DFT results

Experimentally, PdF2 (phase not stated) has a cohesive energy of 3.46 eV per atom (heats of formation). Experimentally, PdF2 (tetragonal, P42/mnm) has a density of 5.76 g/cm³ (298 K). high-pressure cubic palladium difluoride was studied in r2SCAN, where its volumetric mass density equals 6.33 g/cc, its energy relative to competing phases equals -95 meV atom⁻¹ and its cohesive energy equals 3.37 eV/atom.

Al2MoN4 (I-42d) was studied in r2SCAN, where its volumetric mass density equals 4.13 g/cc, its energy relative to competing phases equals 175 meV atom⁻¹ and its cohesive energy equals 5.51 eV/atom.

HgNiMn₂O₆ (R3) was studied in r2SCAN+U, where its volumetric mass density equals 7.32 g/cc and its energy relative to competing phases equals 62 meV atom⁻¹.

Within PBEsol, LaIrB (P2₁/c) is found to have a volumetric mass density of 10.14 g/cc, an energy relative to competing phases of 23 meV atom⁻¹ and a D(EF) of 0.29 per eV per atom.

Within r2SCAN, Ge₃₁Si (P-4m2) is found to have a volumetric mass density of 5.20 g/cc, an energy relative to competing phases of 0 meV atom⁻¹ and a cohesive energy of 3.90 eV/atom.

Within LDA, Pd₉S₈ (Fm-3m) is found to have a volumetric mass density of 6.76 g/cc, an energy relative to competing phases of 258 meV atom⁻¹ and a D(EF) of 1.09 per eV per atom.

Nb₁₁Tc₆H (I-4m2) was studied in r2SCAN, where its volumetric mass density equals 9.36 g/cc, its energy relative to competing phases equals 32 meV atom⁻¹, its cohesive energy equals 6.45 eV/atom and its D(EF) equals 0.45 per eV per atom.

Experimentally, MgSe (phase not stated) has a density of 4.21 g/cm³. Within PBEsol, zinc blende magnesium selenide (F-43m) is found to have a volumetric mass density of 3.28 g/cc and an energy relative to competing phases of 50 meV atom⁻¹.